Formula & Symmetry & System & experiment & Method & Remark & Result \\
\hline
Cd2ZnTe3 & P3m1 & - & - & GLLB-SC & - & computed direct band gap 1.423 eV \\
Zn$_3$S$_2$Se & Cm & - & - & HSE06 & - & computed largest energy gap near the Fermi level 2.868 eV; computed E$_{LUMO}$ − E$_{HOMO}$ 2.868 eV \\
HfSSe & - & neutral point defect V$_{Hf}$ (next to 4 S and 2 Se) in a sheet, 27-atom supercell, referenced to the pure elements & - & PET-OMat-S (machine-learned potential) & - & energy of formation 6.81 eV \\
Ge$_2$Sc$_2$Se$_2$Te$_3$ (010) & Cm & 8.5 Å thick film & - & PBE & - & computed direct band gap 0.955 eV \\
TaMoS4 & P-6m2 & under -1% of biaxial strain in the (0001) plane & - & PBEsol & doubtful & DOS near E$_F$ (about ±0.4 eV) 0.323 states/eV per atom \\
Hg$_2$ZnTe$_3$ (010) & Imm2 & 13.8 Å thick film & - & PBEsol & - & electron affinity χ 4.53 eV \\
ω-Zr (0001) & P6/mmm & 11.5 Å thick film & Zr (α, P63/mmc): work function 4.05 eV & PBE & - & WF 3.33 eV \\
CaPd$_2$Si$_2$ (100) & I4/mmm & 6.2 Å thick film & - & LDA & doubtful & DOS near E$_F$ (about ±0.2 eV) 0.591 states/eV per atom \\
Ga$_4$AlP$_3$As$_2$ & Imm2 & - & - & PET-MAD-S 1.6+D3(BJ) (machine-learned potential) & - & ΔH$_f$ -0.52 eV per atom \\
LiAg$_2$Ge & - & (110) film, ~9 Å thick, outermost Ag replaced by In & - & PBE & - & WF 3.67 eV \\
Ti$_3$Co$_3$GeSi$_2$ & P$\bar{6}$2m & - & - & LAK & doubtful: it includes the strain energy of another functional's geometry & ΔH$_f$ -0.51 eV per atom \\
CaSn3Se3S & Pm-3m & - & - & PBEsol & - & ΔH$_f$ -0.85 eV per atom \\